DFT results

PBEsol on HSE06 geometries run on zinc-blende boron nitride, vacancy on the B sublattice (V_B), charge 0, spin 3/2, about Td symmetry, nucleus: B with 4 N at 1.52 to 1.58 Å, 1.52 Å from the atom with the most spin, mean of 12 alike (remark: the sign means little, as η is near 1) finished: boron-11 quadrupole coupling constant (QCC) = -0.38 MHz